{"compound": "TaSi4C5", "space_group": "P3m1", "system": "neutral vacant carbon site (Vac_C) (site 1 of 5), 40-atom simulation cell, with respect to the elemental phases", "method": "DFT (PBEsol)", "remark": "doubtful: it includes the strain energy of another functional's geometry", "formation energy [eV]": 0.75}
{"compound": "PbFCl-type BaFI", "system": "neutral native iodine interstitial (I_i), 24-atom simulation cell, with respect to the elemental phases", "method": "DFT (PBEsol)", "formation energy [eV]": 2.79}